We ran DD-r2SCAN on a missing Ga atom next to Ge incorporated on the Ga sublattice in gallium nitride (net spin 1 μB at charge -1 and 0 μB at charge -2) (remark: from an extrapolated curve; such barriers missed their lab check, and real ones can be far lower) and found that its classical hole-capture energy barrier from the crossing of the configuration-coordinate curves, initial charge -2 is 1.29 eV.

When Re incorporated on the Al sublattice in aluminum nitride (net spin 1 μB at charge +1 and 0 μB at charge 0) is calculated with HISS (remark: the carrier changes its orbital on the way; such barriers missed their lab check, and real ones can be far lower), the height of the crossing point above the initial-state minimum in the configuration coordinate diagram, electron capture at q = +1 is 1.86 eV and the Marcus barrier for conduction-band electron capture by the +1 charge state is 1.53 eV.

We ran RPBE//rev-vdW-DF2 on the reaction Hacac* → acac* + H* on Al-terminated Ni2Al3(10-11) (Hacac: acetylacetone (enol), acac: acetylacetonate) (remark: not checked against measurements) and found that its energy change of the surface reaction, each species adsorbed on its own is -0.62 eV.

When the reaction Si-O + NH3 → Si-NH2 + H-O of one molecule with one Si-O bond in amorphous-phase Hf$_2$Si$_2$O$_5$N$_2$ (at the bond with the lowest transition state found) is calculated with PBE0-D3(BJ) on r2SCAN+rVV10 geometries (remark: barely checked against measurements; a learned potential made the glass; probably about 0.2 eV too low, to judge by coupled cluster on molecules; the search is unsure in glasses with a metal; includes the molecule's move from another atom, where it may react more easily), the ΔE‡ relative to the molecule's lowest minimum beside the bond is 1.88 eV.